Cu2O (Fd-3m) by PBEsol → energy relative to the Pn-3m structure 228.0 meV/atom